Simulation summary

(010) surface of orthorhombic ZrO2 in space group Pbcn (No. 60), Δμw = -1.0 eV relative to an isolated H2O molecule at 0 K, most stable of the terminations sampled
functional: r2SCAN+rVV10
remark: this method missed its lab check; the Pbcn crystal isn't quite a minimum
surface energy: 1.20 J/m²